formula & case & method & remark & binding energy E$_b$ of the gallium 2p3/2 level with respect to the vacuum level of the surface without adsorbates (calibrated to one measured line) [eV] \\
\hline
GaN(10-10) (clean surface) & surface Ga atom (bonded to 3 N, and to W of the adsorbate; 0.1 Å above the adsorbate-free surface's top heavy atom) beside reacted W(CO)6 (split into C6O5W (on Ga and N) and O (on Ga)), surface coverage 1.01 nm⁻² & PBEsol ΔSCF on r2SCAN+rVV10 geometries & its lab check passed, but had no case like this; its calibration, in a metal, may not carry over; other products may be lower & 1122.13 \\
GaAs(110) (clean surface) & surface Ga atom (bonded to 2 As, and to 2 F of the adsorbate; 0.5 Å below the adsorbate-free surface's top heavy atom) beside reacted ClF3 (split into Cl (on As), F (on As) and 2 × F (on Ga)), surface coverage 0.74 nm⁻² & PBEsol ΔSCF on r2SCAN+rVV10 geometries & its lab check passed, but had no case like this; its calibration, in a metal, may not carry over; other products may be lower & 1122.04 \\